First-principles data

HSE06 run on Na2PdCl4 (P4/ncc), (101) surface, ending in Cl over Cl, from the bulk band edges finished: ionization potential (IP) = 7.31 eV